Calculated properties

## GaSc3, (10-10)-oriented slab, about 11 Å thick, with Fe for the outermost Sc
HSE06 hybrid DFT results
calculated bandgap: 0.00 eV

## niobium pentaiodide (NbI5) (space group P21/c), S on the I site (site 2 of 5), 1 in 20
HSE06+D3(BJ) results
calculated largest spacing between adjacent energy levels near the Fermi level: 0.671 eV
calculated ε(lowest unoccupied) − ε(highest occupied): 0.000 eV
experimental value: undoped NbI5 (phase not stated): band gap 1.0 eV

## In2NiTe4 (space group I-4)
mBEEF results
density of states within about 0.4 eV of the Fermi energy: 0.743 states/eV per atom

## ordered In0.5Ga0.25Al0.25Sb (space group P-4m2), neutral Ga-on-In antisite defect, 32-atom cell, from the pure elements
WC results
remark: doubtful: it includes the strain energy of another functional's geometry
E_f: -0.07 eV

## SrFe2In3 (space group Cmcm), Cu substituting for Fe, 1 in 8
HSE06 hybrid DFT results
remark: not the ground state
density of states within about 0.4 eV of the Fermi energy: 0.281 states/eV per atom
spin polarization P close to the Fermi level: -20.67 %
total spin moment per cell: 20.5 μB
maximum atom-resolved spin moment: 3.323 μB

## Cu3Ag2Co(10-10) (space group P-3m1), 9.2 Å film
GAM results
density of states within about 0.2 eV of the Fermi energy: 0.603 states/eV per atom
spin polarization P close to the Fermi level: -51.63 %
maximum atom-resolved spin moment: 1.858 μB

## Ni5Co3 (space group P2/m)
PBEsol+DMFT results
maximum dynamically screened moment of a d shell in the paramagnetic state: 1.089 μB
maximum instantaneous local moment of a d shell: 1.690 μB
mass enhancement factor: 2.478

## ZrAgIn2 (space group P4/mmm)
MS-PBEl results
density of states within about 0.4 eV of the Fermi energy: 0.381 states/eV per atom

## rock-salt InP (space group Fm-3m), Ta substituting for In, 1 in 16
r2SCAN meta-GGA results
substitution energy E_sub: -0.77 eV

## ordered Hf0.5Zr1.5AlC (space group P3m1), F on the C site (next to 6 Zr), 1 in 8
DFT (PBEsol) results
density of states within about 0.4 eV of the Fermi energy: 0.414 states/eV per atom

## AuCaSb(11-20) (space group P63mc), 7.0 Å film
AM05 results
ionization potential (IP): 3.80 eV

## double perovskite BiNaCs2F6, neutral H at an interstitial site, 30-atom cell, from the pure elements
r2SCAN meta-GGA results
E_f: 2.32 eV